An In atom occupying an Al lattice site in chalcopyrite silver aluminium diselenide (1/10 substitution) was studied in DFT (r2SCAN), where its cell parameter a equals 6.015 Å, its unit cell dimension c equals 11.02 Å, its average distance from the dopant site to its 4 nearest neighbors equals 2.592 Å and its change in cell volume per atom equals 1.284 %.

Br1 Cl1 I4 Rb2 W1 (I4mm) was studied in hybrid DFT (HSE06) (remark: doubtful: it includes the strain energy of another functional's geometry), where its alloy formation enthalpy from the I4mm parent compounds Rb$_2$WClBr$_5$ and Rb$_2$WClI$_5$ equals -21.10 meV per atom.

Within DFT-PBEsol, a (001) slab of Ca1 In2 Pd1 (approximately 8 Å thick, with Al on the outermost In sites) is found to have a work function φ of 4.01 eV.

A Se atom occupying a P lattice site in ordered In$_{0.25}$Ga$_{0.5}$Al$_{0.25}$P (I$\bar{4}$) (1/16 substitution) was studied in PET-OMat-S (machine-learned potential), where its ΔE$_{sub}$ equals -0.07 eV.

A neutral vacant Ag site in Ag1 In4 Mg5 (P4/mmm) (periodic cell with 40 atoms) was studied in DFT-PBEsol (remark: doubtful), where its mean density of states in a window of roughly ±0.4 eV centred on E$_F$ equals 0.352 states/eV per atom.

Within SevenNet-0 (machine-learned potential), a neutral Cd antisite on the Zn site (site 3 of 3) in Cd3 Hg1 S7 Zn3 (R3m) (42-atom cell, chemical potentials of the pure elements) is found to have an E$_{form}$ of 0.22 eV.

Within GAM, a Zn atom occupying a Pd lattice site (site 3 of 3) in Co4 Ni3 Pd3 (P3m1) (16.7% Zn doping) is found to have a mean density of states in a window of roughly ±0.4 eV centred on E$_F$ of 1.112 states/eV per atom, a near-E$_F$ spin polarization of -71.80 %, a total spin moment per cell of 20.24 μB and a maximum local spin moment of 1.987 μB.

A freestanding sheet of Mo1 Pt1 S6 Sn1 (P312) (thickness of 2 layers) was studied in DFT (LDA) (remark: doubtful: the cells may differ in a second way, such as a distortion that only some of them made, so their differences needn't come from the stated change), where its E$_{vac}$ − E$_{VBM}$ equals 5.98 eV.

Within SOGGA, a neutral Mg antisite on the Pd site (site 1 of 5) in Mg1 Pd12 Sc3 (P4/mmm) (periodic cell with 32 atoms) is found to have a mean density of states in a window of roughly ±0.4 eV centred on E$_F$ of 0.665 states/eV per atom.

A neutral N vacancy (site 3 of 4) in YSc5N6 (P4/mmm) (48-atom cell, from the pure elements) was studied in r2SCAN+D3(BJ)-ATM (remark: doubtful), where its E$_{form}$ equals 3.91 eV.

the As2 B1 Ga2 Sb1 (100) surface (Imm2) (9.7 Å thick) was studied in DFT (r2SCAN), where its calculated E$_{gap}$ equals 1.05 eV.

Within PET-MAD-S 1.6 (machine-learned potential), a Si atom occupying a Ge lattice site in Ge3 P4 (P$\bar{4}$3m) (1/24 substitution) is found to have a ΔE$_{sub}$ of -0.38 eV.

Within rev-vdW-DF2, a neutral vacant Mg site in Ca1 Mg4 Sn3 (P4/mmm) (periodic cell with 32 atoms) is found to have a mean density of states in a window of roughly ±0.4 eV centred on E$_F$ of 0.257 states/eV per atom.

ordered Hf$_{0.5}$Zr$_{0.5}$O$_2$ (P4/nbm) was studied in LAK (remark: doubtful: it includes the strain energy of another functional's geometry), where its alloy formation enthalpy from the P4/nbm parent compounds ZrO$_2$ and HfO$_2$ equals 5.629 meV per atom.

the Co1 In1 Ni1 Sb1 (001) surface (P2$_1$) (15.3 Å thick) was studied in DFT (r2SCAN), where its average nearest-neighbor distance equals 2.506 Å, its z$_{max}$ − z$_{min}$ of the slab's atomic positions equals 14.95 Å and its min. internuclear distance equals 2.437 Å.

Within DFT-PBEsol, a neutral C interstitial in Ni2Cu13 (P-1) (30-atom cell, Cu-rich) is found to have an E$_{form}$ of 2.22 eV.